thermally driven ALD of Ru on Ru(10-11) with ruthenium 2,4-pentanedionate, Ru(C5H7O2)3, followed by SiH4, doses: 10 Pa for 2 s then 100 Pa for 10 s, with 5 s purges, acac: acetylacetonate
functional: a mean-field microkinetic model on r2SCAN+rVV10//rev-vdW-DF2 (worse than guessing on published processes)
remark: this model missed its lab check; the precursor already loosens a ligand as it lands; the model has no sink for the precursor's carbon, so any that stays limits growth; no growth of Ru, with solid SiO2 favoured; that may be false, as this functional puts deposition too far uphill
net Ru growth per cycle (100 °C): 0.00 atoms/nm²